Relaxed structures from a DFT study of an adatom of Si on free-standing monolayer 1T-SnS2

They can include metastable forms and reference structures, such as a clean host or a free molecule. Learned potentials proposed many of the starting structures, and made any amorphous part.

A slab (S72SiSn36, charge -2), relaxed in r2SCAN+rVV10:
109
Lattice="21.931 0 0 -10.9655 18.9928 0 0 0 19" pbc="T T F"
S 20.448 1.41 7.015
S 16.209 0.929 7.903
S 18.285 4.64 7.922
S 7.287 16.386 8.164
S 10.904 16.78 8.159
S 12.686 1.062 8.295
S 14.537 4.295 8.346
S 3.595 16.764 8.294
S 9.096 1.063 8.438
S 2.062 1.246 8.358
S 10.918 4.244 8.444
S 16.453 7.464 8.427
S 14.612 10.586 8.44
S -5.462 13.719 8.422
S 12.79 13.756 8.427
S -7.258 16.891 8.383
S -3.642 16.887 8.434
S -0.032 16.856 8.392
S 5.479 1.063 8.525
S 7.271 4.235 8.55
S 9.102 7.388 8.54
S 12.772 7.412 8.457
S -1.756 7.468 8.536
S 10.947 10.54 8.488
S -3.63 10.578 8.473
S 1.821 13.646 8.492
S 5.43 13.583 8.486
S -1.808 13.699 8.464
S 9.145 13.666 8.475
S 0.204 4.262 8.586
S 5.441 7.364 8.64
S 0.034 10.541 8.576
S 3.631 10.477 8.615
S 7.284 10.514 8.561
Sn 21.819 0.163 8.653
Sn 19.975 3.164 8.65
S 3.612 4.222 8.693
S 1.801 7.346 8.705
Sn 7.252 18.863 9.056
Sn 14.63 -0.002 9.619
Sn 16.44 3.128 9.697
Sn 10.979 0 9.842
Sn 12.803 3.157 9.827
Sn 5.457 15.802 9.803
Sn 9.145 3.16 9.943
Sn 10.98 6.329 9.949
Sn 14.644 6.34 9.879
Sn -3.628 6.36 9.928
Sn -5.485 9.517 9.916
Sn 12.792 9.509 9.926
Sn -7.309 12.683 9.89
Sn -3.653 12.669 9.917
Sn 10.962 12.678 9.924
Sn -5.468 15.824 9.879
Sn -1.816 15.827 9.892
Sn 1.829 15.82 9.854
Sn -9.1 15.875 9.872
Sn 9.115 15.864 9.878
Sn -3.641 18.987 9.933
Sn 5.496 3.15 10.045
Sn -1.834 9.518 10.012
Sn 9.14 9.498 10.002
Sn 3.65 12.64 10.018
Sn 0.003 12.664 9.981
Sn 7.311 12.663 9.978
Sn -7.309 18.933 9.969
Sn 7.309 6.325 10.051
Sn 1.817 9.487 10.114
Sn 5.479 9.482 10.084
Sn 1.827 3.091 10.238
Sn 3.637 6.305 10.164
Sn -0.073 6.356 10.176
S 19.241 2.097 10.732
Si 20.907 0.714 10.965
S 5.597 18.038 10.979
S 14.535 1.998 11.216
S -9.17 17.916 11.215
S 1.889 17.95 11.232
S 10.988 2.1 11.331
S 16.443 5.391 11.326
S -7.292 14.771 11.343
S 10.973 14.826 11.312
S 7.356 2.086 11.443
S -1.909 5.325 11.384
S 9.167 5.263 11.444
S 12.812 5.254 11.35
S 10.978 8.444 11.427
S -3.697 8.497 11.409
S 14.6 8.468 11.367
S -5.498 11.636 11.374
S 9.149 11.619 11.442
S 12.791 11.643 11.376
S -1.843 11.653 11.441
S -3.645 14.783 11.364
S 0.011 14.802 11.381
S 3.677 14.826 11.367
S 7.291 14.819 11.361
S -5.438 17.895 11.392
S -1.786 17.934 11.356
S 3.752 2.032 11.514
S 7.336 8.441 11.513
S 1.828 11.649 11.511
S 5.502 11.618 11.5
S 1.796 5.242 11.624
S 5.524 5.25 11.558
S 3.663 8.443 11.592
S -0.011 8.513 11.576
S 9.176 17.858 11.642
S 0.403 1.892 11.985

A slab (S72SiSn36, charge -2), relaxed in rev-vdW-DF2:
109
Lattice="22.0974 0 0 -11.0487 19.1369 0 0 0 19" pbc="T T F"
S 20.434 1.471 7.137
S 18.377 4.597 7.749
S 16.351 0.971 7.827
S 7.369 16.51 8.062
S 10.98 16.924 8.077
S 12.802 1.064 8.17
S 2.051 1.233 8.22
S 14.643 4.315 8.184
S -1.788 7.523 8.23
S 16.517 7.552 8.18
S 3.636 16.915 8.172
S -0.03 16.987 8.249
S 9.165 1.067 8.296
S 0.256 4.266 8.288
S 11.006 4.272 8.292
S 12.85 7.472 8.284
S 0.044 10.634 8.345
S 11.026 10.63 8.336
S -3.683 10.671 8.259
S 14.702 10.689 8.269
S 5.489 13.726 8.346
S -5.519 13.835 8.275
S -1.826 13.813 8.289
S 1.837 13.767 8.323
S 12.879 13.887 8.306
S -7.332 17.021 8.273
S -3.678 17.017 8.295
S 5.508 1.062 8.385
S 7.333 4.26 8.387
S 1.872 7.435 8.419
S 5.501 7.427 8.443
S 9.175 7.452 8.374
S 3.676 10.575 8.414
S 7.349 10.613 8.397
S 9.216 13.794 8.356
S 3.659 4.239 8.492
Sn 21.949 0.182 8.611
Sn 20.128 3.359 8.846
Sn 7.323 19.031 8.98
Sn 3.694 19.131 9.546
Sn 16.554 3.165 9.568
Sn -3.711 6.431 9.604
Sn 12.898 3.179 9.703
Sn 14.732 6.393 9.709
Sn -5.539 9.595 9.728
Sn 1.845 15.942 9.733
Sn 5.503 15.936 9.713
Sn 0.013 19.134 9.724
Sn 9.215 3.184 9.811
Sn -0.026 6.396 9.824
Sn 11.055 6.379 9.808
Sn -1.848 9.584 9.762
Sn 12.881 9.587 9.782
Sn -7.372 12.786 9.764
Sn -3.682 12.765 9.757
Sn 0.002 12.76 9.808
Sn 11.043 12.777 9.814
Sn -5.512 15.945 9.77
Sn -1.83 15.947 9.761
Sn -9.179 16.007 9.797
Sn 9.192 15.977 9.81
Sn -3.671 19.131 9.812
Sn 5.541 3.174 9.899
Sn 7.366 6.376 9.895
Sn 1.836 9.557 9.896
Sn 5.522 9.56 9.914
Sn 9.206 9.575 9.862
Sn 3.681 12.741 9.867
Sn 7.366 12.765 9.86
Sn -7.37 19.076 9.87
Sn 3.676 6.354 9.959
Sn 1.852 3.125 10.056
S 19.24 1.968 10.757
S -1.91 5.16 10.942
S 5.617 18.163 10.934
Si 21.028 0.692 10.95
S 14.647 2.029 11.132
S 16.592 5.485 11.149
S 1.893 18.085 11.147
S 11.074 2.123 11.227
S 12.912 5.303 11.226
S -3.692 8.503 11.185
S 14.723 8.529 11.217
S -5.527 11.698 11.236
S -3.667 14.88 11.25
S -9.249 18.075 11.153
S 7.405 2.108 11.331
S 9.231 5.309 11.323
S -0.036 8.506 11.326
S 11.059 8.507 11.305
S -1.853 11.705 11.265
S 1.823 11.702 11.348
S 9.209 11.696 11.34
S 12.892 11.722 11.27
S -7.342 14.876 11.259
S 0.005 14.894 11.258
S 3.692 14.926 11.266
S 7.336 14.919 11.289
S 11.068 14.922 11.257
S -5.475 18.035 11.302
S -1.805 18.066 11.252
S 3.77 2.073 11.396
S 1.787 5.312 11.416
S 5.551 5.298 11.411
S 3.668 8.501 11.411
S 7.38 8.506 11.376
S 5.536 11.692 11.375
S 9.262 17.954 11.639
S 0.337 2.002 11.863

A slab (S128SiSn64, charge -2), relaxed in r2SCAN+rVV10:
193
Lattice="29.2413 0 0 -14.6207 25.3237 0 0 0 19" pbc="T T F"
S 27.652 1.533 7.136
S 23.545 0.94 7.832
S 25.585 4.593 7.792
S 10.964 22.712 8.068
S 14.565 23.138 8.117
S 20.004 1.049 8.164
S 21.851 4.285 8.196
S 23.717 7.506 8.215
S 7.249 23.101 8.172
S 16.396 1.047 8.283
S 2.04 1.213 8.295
S 14.583 4.231 8.342
S 18.231 4.238 8.271
S 16.419 7.401 8.333
S 20.072 7.425 8.28
S -1.755 7.491 8.299
S -3.646 10.612 8.319
S 18.248 10.579 8.325
S 21.915 10.614 8.295
S -5.479 13.746 8.33
S 20.087 13.748 8.323
S -7.305 16.894 8.329
S -3.643 16.887 8.348
S 18.265 16.902 8.334
S 9.093 19.931 8.339
S -1.825 20.04 8.347
S 1.817 20.015 8.342
S 5.457 19.973 8.335
S -9.115 20.052 8.331
S -5.468 20.051 8.344
S 16.456 20.097 8.344
S -10.914 23.221 8.331
S -0.022 23.202 8.325
S 3.605 23.175 8.26
S 9.133 1.064 8.409
S 12.768 1.058 8.355
S 10.942 4.226 8.412
S 0.261 4.254 8.374
S 12.765 7.39 8.396
S 10.942 10.544 8.43
S 0.051 10.58 8.419
S 14.596 10.557 8.374
S -1.804 13.73 8.373
S 1.846 13.706 8.432
S 9.122 13.697 8.438
S 12.775 13.713 8.398
S 16.431 13.724 8.352
S 3.655 16.844 8.404
S 7.29 16.818 8.413
S 0.011 16.869 8.377
S 10.956 16.856 8.396
S 14.618 16.865 8.362
S 12.818 20.008 8.365
S -7.287 23.221 8.372
S -3.655 23.216 8.358
S 5.488 1.052 8.462
S 7.3 4.224 8.478
S 1.866 7.392 8.493
S 5.469 7.369 8.52
S 9.113 7.381 8.464
S 3.663 10.533 8.488
S 7.295 10.532 8.478
S 5.475 13.684 8.456
Sn 29.061 0.201 8.61
S 3.647 4.21 8.565
Sn 27.289 3.333 8.889
Sn 10.932 25.214 8.975
Sn 7.322 25.315 9.52
Sn 23.743 3.134 9.581
Sn -3.681 6.382 9.637
Sn 20.109 3.153 9.678
Sn 21.937 6.344 9.706
Sn 5.481 22.148 9.718
Sn 9.117 22.139 9.683
Sn 3.665 25.321 9.703
Sn 14.628 -0.001 9.787
Sn 12.797 3.162 9.837
Sn 16.45 3.162 9.761
Sn 14.626 6.331 9.823
Sn 18.287 6.328 9.765
Sn -5.498 9.52 9.753
Sn -1.835 9.519 9.812
Sn 16.448 9.498 9.81
Sn 20.096 9.514 9.764
Sn -7.322 12.679 9.783
Sn -3.661 12.673 9.806
Sn 14.617 12.668 9.84
Sn 18.268 12.676 9.799
Sn -9.145 15.844 9.792
Sn -5.485 15.834 9.801
Sn -1.827 15.83 9.831
Sn 16.441 15.841 9.814
Sn -10.966 19.016 9.795
Sn -7.307 18.995 9.8
Sn -3.651 18.993 9.811
Sn 0.004 18.992 9.821
Sn 3.655 18.986 9.828
Sn 7.306 18.972 9.846
Sn 10.968 19.005 9.835
Sn 14.619 19.009 9.815
Sn -12.767 22.218 9.822
Sn -9.127 22.153 9.816
Sn -5.474 22.155 9.824
Sn -1.82 22.157 9.809
Sn 1.834 22.157 9.773
Sn 12.773 22.201 9.802
Sn -3.647 25.32 9.84
Sn 9.145 3.157 9.903
Sn 10.966 6.327 9.892
Sn -0.029 6.354 9.882
Sn 1.819 9.492 9.947
Sn 9.135 9.49 9.926
Sn 12.793 9.496 9.866
Sn 0 12.668 9.878
Sn 3.653 12.651 9.931
Sn 7.308 12.652 9.928
Sn 10.964 12.662 9.889
Sn 1.829 15.824 9.872
Sn 5.482 15.812 9.897
Sn 9.138 15.826 9.888
Sn 12.791 15.839 9.856
Sn -10.974 25.262 9.918
Sn -7.302 25.312 9.882
Sn 5.497 3.146 9.959
Sn 3.642 6.302 10.013
Sn 7.305 6.32 9.963
Sn 5.476 9.479 9.967
Sn 1.83 3.092 10.102
S 26.416 1.955 10.779
Si 28.179 0.681 10.947
S 9.235 24.35 10.889
S -1.904 5.159 10.984
S 21.825 2.006 11.095
S 23.761 5.453 11.146
S 5.521 24.272 11.107
S 18.274 2.109 11.175
S 16.457 5.276 11.248
S 20.108 5.266 11.182
S 18.272 8.444 11.245
S -3.674 8.456 11.201
S 21.903 8.47 11.2
S -5.501 11.622 11.249
S 20.088 11.63 11.249
S 3.658 21.113 11.243
S 7.314 21.134 11.223
S 14.632 21.128 11.235
S -12.795 24.237 11.203
S 1.849 24.272 11.221
S 10.996 2.098 11.327
S 14.632 2.106 11.262
S 12.815 5.27 11.316
S 14.632 8.441 11.298
S -1.849 11.629 11.302
S 12.806 11.605 11.332
S 16.452 11.611 11.282
S -7.319 14.782 11.258
S -3.667 14.782 11.28
S -0.012 14.787 11.329
S 10.976 14.769 11.343
S 14.63 14.776 11.304
S 18.274 14.788 11.266
S -9.135 17.935 11.26
S -5.481 17.937 11.271
S -1.829 17.944 11.288
S 1.823 17.948 11.309
S 5.474 17.942 11.327
S 9.148 17.932 11.33
S 12.794 17.935 11.31
S 16.454 17.948 11.27
S -10.939 21.079 11.271
S -7.293 21.085 11.28
S -3.642 21.097 11.282
S 0.011 21.109 11.268
S 10.932 21.127 11.25
S -9.086 24.218 11.335
S -5.449 24.249 11.315
S -1.804 24.264 11.279
S 3.745 2.052 11.427
S 7.359 2.087 11.385
S 1.777 5.276 11.447
S 9.165 5.265 11.385
S 3.646 8.445 11.442
S 7.327 8.441 11.421
S 10.984 8.438 11.362
S -0.036 8.457 11.358
S 1.813 11.622 11.389
S 5.484 11.607 11.411
S 9.151 11.604 11.382
S 3.648 14.779 11.37
S 7.312 14.768 11.374
S 5.511 5.262 11.453
S 12.857 24.127 11.619
S 0.338 1.985 11.864
